{"compound": "zircon-type hafnium silicate", "system": "P_Si-v_O pair, net charge -1 e", "method": "DFT-r2SCAN", "remark": "such values missed their lab check, which had only other elements; the frozen core may make Hf's shifts 10 to 20% too large", "Hf 4f initial-state CLS (binding-energy scale, perfect-crystal reference) of one atom at a distance of 2.8 Å from the defect centre [eV]": -0.72, "Hf 4f initial-state CLS (binding-energy scale, perfect-crystal reference) of one atom at a distance of 2.9 Å from the defect centre [eV]": -0.06, "Hf 4f initial-state CLS (binding-energy scale, perfect-crystal reference) of one atom at a distance of 3.4 Å from the defect centre [eV]": -0.31, "Hf 4f initial-state CLS (binding-energy scale, perfect-crystal reference) of one atom at a distance of 4.1 Å from the defect centre [eV]": -0.86, "Hf 4f initial-state CLS (binding-energy scale, perfect-crystal reference) of one atom at a distance of 5.4 Å from the defect centre [eV]": -0.53}